First-principles data

formula & symmetry & system & functional & substitutional energy [eV] \\
\hline
CoCuAl2 & Fm-3m & Ni substituting for Cu, 1 in 8 & SevenNet-l3i5 (machine-learned potential) & -0.85 \\